Calculated properties

When monoclinic Sc5Co2 (001) in C2/c (9.5 Å film) is calculated with PET-OMat-S (machine-learned potential), the surface energy per unit area is 1.28 J/m^2.
When a substitutional Ge impurity at the O site (site 1 of 3) in thortveitite-type Y2Si2O7 (1 in 21) is calculated with DFT-PBEsol, the calculated largest spacing between adjacent energy levels near the Fermi level is 2.534 eV and the calculated highest occupied to lowest unoccupied eigenvalue gap is 1.281 eV.